Computed values

Na2Li2CaP2 [R-3m], constrained to the Na2Li2SrP2 lattice; WC; computed smallest direct gap 1.013 eV
Mg2Zn2SnSiO8 [C2/m]; DFT (LDA); computed smallest direct gap 2.603 eV